Computed values

- orthorhombic LaAuSe2 (space group Pnnm): BEEF-vdW hole conductivity effective mass (directional harmonic mean) 0.753 m_e
- orthorhombic SrLaAuSTe2 (space group Cmcm): PBEsol hole conductivity effective mass (directional harmonic mean) 0.268 m_e, G_Hill 27.75 GPa, E_Hill 70.18 GPa, VRH Poisson's ratio 0.265, speed of sound (longitudinal, polycrystalline) 3.507 km/s
- AgAuGa2Se4 (space group I-4): r2SCAN+rVV10 (remark: doubtful: the gap is so narrow that the bands may be inverted) hole conductivity effective mass (directional harmonic mean) 0.096 m_e
- Al3Ga5C2O8 (space group P1): PBEsol (remark: doubtful) hole conductivity effective mass (directional harmonic mean) 6.322 m_e
- tetragonal Cs2CdCl2Br2 (space group I4/mmm): r²SCAN (remark: doubtful) hole conductivity effective mass (directional harmonic mean) 3.005 m_e
- orthorhombic Au2SiSe3 (space group Cmc21): SCAN+rVV10 hole conductivity effective mass (directional harmonic mean) 0.621 m_e
- cubic ordered InSb0.25P0.75 (space group P-43m): mBJ hole conductivity effective mass (directional harmonic mean) 0.178 m_e
- NaLi2YP2 (space group P-3m1): LDA (remark: doubtful: the gap is so narrow that the bands may be inverted) hole conductivity effective mass (directional harmonic mean) 0.280 m_e
- orthorhombic RbMgCuSe2 (space group Cmme): HSE06 (remark: doubtful) hole conductivity effective mass (directional harmonic mean) 1.128 m_e
- CsAgSiC (space group Ama2): PBEsol (remark: doubtful) hole conductivity effective mass (directional harmonic mean) 2.881 m_e
- Zr3PbO8 (space group I-42m): r²SCAN (remark: doubtful: two programs disagree under PBEsol) hole conductivity effective mass (directional harmonic mean) 3.945 m_e
- LiAgSO4 (space group I-4): PBEsol+U+D3 (remark: doubtful) hole conductivity effective mass (directional harmonic mean) 7.045 m_e
- rhombohedral CaMgBiCl (space group R-3m): rVV10 hole conductivity effective mass (directional harmonic mean) 0.271 m_e, G_Hill 19.68 GPa, E_Hill 50.31 GPa, C11 60.66 GPa, C12 27.91 GPa
- orthorhombic GaSeS (space group Pmna): r²SCAN hole conductivity effective mass (directional harmonic mean) 0.653 m_e
- KSrP (space group F-43m): LDA (remark: doubtful) hole conductivity effective mass (directional harmonic mean) 1.247 m_e
- monoclinic AsB3O6 (space group C2): r²SCAN hole conductivity effective mass (directional harmonic mean) 3.322 m_e, G_Hill 39.89 GPa, E_Hill 97.56 GPa, VRH Poisson's ratio 0.223, speed of sound (longitudinal, polycrystalline) 5.958 km/s, transverse elastic wave velocity in the polycrystal 3.558 km/s